{"compound": "Zr5C4", "space_group": "R-3m", "system": "dilute Au solute", "method": "r2SCAN", "dissolution energy of gold [eV]": 1.30, "ΔH_sol(Au) at saturation [eV]": 2.53, "misfit volume of Au [Å3]": 14.0}
{"compound": "AlB2-type TiB₂", "system": "Au as a dilute alloying solute", "method": "PBEsol", "dissolution energy of gold [eV]": 4.16, "ΔH_sol(Au) at saturation [eV]": 4.16, "misfit volume of Au [Å3]": 5.6}
{"compound": "YHfN₂", "space_group": "R3̄m", "system": "Au as a dilute alloying solute", "method": "r2SCAN", "dissolution energy of gold [eV]": 3.37, "ΔH_sol(Au) at saturation [eV]": 3.70, "misfit volume of Au [Å3]": 1.9}
{"compound": "Hf₅N₂", "space_group": "C2/c", "system": "Au as a dilute alloying solute", "method": "r2SCAN", "dissolution energy of gold [eV]": 1.39, "ΔH_sol(Au) at saturation [eV]": 2.79, "misfit volume of Au [Å3]": -1.9}
{"compound": "TaNbC2", "space_group": "R-3m", "system": "dilute Au solute", "method": "r2SCAN", "dissolution energy of gold [eV]": 4.49, "ΔH_sol(Au) at saturation [eV]": 4.49, "misfit volume of Au [Å3]": 16.1}
{"compound": "YHf₃N₄", "space_group": "P6₃/mmc", "system": "Au as a dilute alloying solute", "method": "r2SCAN", "dissolution energy of gold [eV]": 2.88, "ΔH_sol(Au) at saturation [eV]": 3.33, "misfit volume of Au [Å3]": 2.7}
{"compound": "IrB₂", "space_group": "Pmmn", "system": "Au as a dilute alloying solute", "method": "r2SCAN", "dissolution energy of gold [eV]": 2.86, "ΔH_sol(Au) at saturation [eV]": 2.86, "misfit volume of Au [Å3]": 3.7}
{"compound": "Ir2Si", "space_group": "Pnma", "system": "dilute Au solute", "method": "r2SCAN", "dissolution energy of gold [eV]": 1.30, "ΔH_sol(Au) at saturation [eV]": 1.30, "misfit volume of Au [Å3]": 3.8}
{"compound": "Zr₃C₂", "space_group": "R3̄m", "system": "Au as a dilute alloying solute", "method": "r2SCAN", "dissolution energy of gold [eV]": 1.38, "ΔH_sol(Au) at saturation [eV]": 2.84, "misfit volume of Au [Å3]": 19.1}
{"compound": "W₂C", "space_group": "P3̄1m", "system": "Au as a dilute alloying solute", "method": "r2SCAN", "dissolution energy of gold [eV]": 2.61, "ΔH_sol(Au) at saturation [eV]": 2.61, "misfit volume of Au [Å3]": 4.1}
{"compound": "FeCo₈", "space_group": "I4/mmm", "system": "Au as a dilute alloying solute", "method": "r2SCAN", "dissolution energy of gold [eV]": 0.59, "ΔH_sol(Au) at saturation [eV]": 0.59, "misfit volume of Au [Å3]": 6.1}